DFT results

formula  symmetry  system  theory  result
CdTe  P6₃/mmc, #194  -  AM05  density of states within about 0.2 eV of the Fermi energy 0.253 states/eV per atom; Fermi-surface average of vF 4.605 10⁵ m/s; ΔE relative to the ZB phase 186.7 meV/atom
GaAl₂PAs₂  Cm, #8  -  DFT-PBE  harmonic mean of the directional hole effective masses 0.216 m₀
AlB2-type HfB2  P6/mmm  -  DFT-PBEsol  ρλ product along [001] 24.54 10⁻¹⁶ Ω m²
B2 YIr  Pm-3m  -  DFT (LDA)  density of states within about 0.4 eV of the Fermi energy 0.397 states/eV per atom
B2NP  P3m1  -0.75% biaxial strain in the (0001) plane  PET-OMat-S (machine-learned potential)  mean atomic volume 8.7 Å³/atom
Zn2STe  P3m1  -  PBEsol on HSE06 bands with spin–orbit coupling  μn (directional avg., T = 300 K) 443.9 cm2/V·s; 300 K electron mobility parallel to the basal plane 424.2 cm2/V·s; c-axis electron mobility at room temperature 483.5 cm2/V·s; electron mobility μn (avg. in strained plane, T = 300 K) 424.2 cm2/V·s; mobility of electrons along the normal to the strained plane at room temperature 483.5 cm2/V·s; orientation-averaged mobility of holes at room temperature 153.2 cm2/V·s
beta-NiAl  -  -  DFT-PBE  density of states within about 0.4 eV of the Fermi energy 0.422 states/eV per atom
ordered Ta₀.₅Nb₀.₅C  P-6m2, #187  -  LDA (VWN)  density of states within about 0.2 eV of the Fermi energy 0.809 states/eV per atom; Fermi-surface average of vF 3.592 10⁵ m/s
HfTi₂NbN₄  P-6m2, #187  -  PET-OMAD-S (machine-learned potential)  VRH shear modulus G 142.3 GPa; E_Hill 360.5 GPa; C11 472.5 GPa; C12 164.4 GPa; C13 137.9 GPa; C33 497.1 GPa
B1 ScSb  -  -0.5% biaxial strain in the (110) plane  MACE-MPA-0 (machine-learned potential)  softest optical mode frequency at q = 0 (negative if unstable) 196.2 1/cm
B₄PN₃  Cm, #8  -  PET-OMAD-S (machine-learned potential)  heat of formation -0.67 eV/atom
B2 MgSc  Pm-3m, #221  -  DFT (LDA)  mean atomic volume 21.7 Å³/atom